First-principles data

compound & symmetry & system & functional & remark & log10 of the equilibrium association constant K = [XY]/([X][Y]) in dilute solution at 100 °C (pair and free-solute concentrations per host atom) & log10 of the equilibrium association constant K = [XY]/([X][Y]) in dilute solution at 400 °C (pair and free-solute concentrations per host atom) \\
\hline
cubic NiAl & Pm-3m & Mn-O pair (Mn on Al's site and O off-centre on a vacant Ni site), CsCl type structure, 108-site supercell & PBEsol on rescaled r2SCAN geometries & not checked against measurements; may include binding to the vacancy beside O; only an order of magnitude, with no vibrational entropy & 2.1 & 1.7 \\